| Compound | Space group | Method | Result |
|---|---|---|---|
| Y₂ON | I4₁/amd, No. 141 | DFT (PBEsol) | electron-phonon-coupling-weighted log-average phonon energy 34.8 meV; London penetration depth λ_L in the clean limit 40 nm; intrinsic coherence length ξ_0 1881 nm; λ_ep⟨(ħω)²⟩ 605 meV² |
| NaBe₂(BO₃)F₂ | R32, No. 155 | DFT (r2SCAN) | calculated band-gap energy 6.79 eV |
| LiSi8 | R3m | DFT (r2SCAN) | mean atomic volume 18.4 Å³/atom |
| chalcopyrite MgSiP₂ | - | time-dependent LDA | position of the main maximum of −Im(1/ε) in TD-DFT 16.5 eV |